Simulation summary

| Compound | Space group | Case | Method | Result |
|---|---|---|---|---|
| NaLiBa₂H₆ (sodium lithium barium hydride) | P4/mmm, tetragonal | magnesium-on-sodium substitution, sublattice concentration 1/4 | GGA-PBEsol | calculated widest gap in the density of states around EF 2.020 eV; calculated energy of the lowest unoccupied state relative to the highest occupied state 0.000 eV |
| Fe2Co3Ni4 | C2/m | - | GGA-PBEsol | isotropic aggregate VP 6.253 km/s; transverse wave speed cT in a polycrystalline solid 3.276 km/s; Debye temperature ΘD from the average sound velocity 496.9 K |
| Cr₂Pd₉Sb (chromium palladium antimonide) | P4/mmm, tetragonal | neutral carbon interstitial, 24-atom simulation cell | r²SCAN | density of states within about 0.4 eV of the Fermi energy 0.734 states/eV per atom; spin polarization near the Fermi level 50.32 %; total spin moment per cell 14.33 μB; largest local spin magnetic moment μ_spin 3.594 μB |
| Mg4Ir2GeSi | P-6m2 | As substituting for Ge, 1 in 4 | HSE | density of states within about 0.4 eV of the Fermi energy 0.166 states/eV per atom |
| LaScO₃ (lanthanum scandium oxide) | P6̄m2, hexagonal | (112̄0)-oriented surface, 11.9-Å-thick slab | LDA | E_vac − E_VBM 5.25 eV |
| Zr2TiSn2Se10 | P3m1 | neutral Ti-on-Zr antisite (site 2 of 2), 45-atom cell, from the pure elements | r²SCAN+D3(BJ) | defect formation enthalpy ΔHf 1.01 eV |
| Ge6AsNO8F6 | R3 | - | r²SCAN+rVV10 | effective mass of electrons 2.50 m₀ |
| Pt₂CuGa intermetallic | I4/mmm, tetragonal | (100)-oriented surface, 9.9-Å-thick slab | HISS+SOC | calculated VBM–CBM gap 0.00 eV |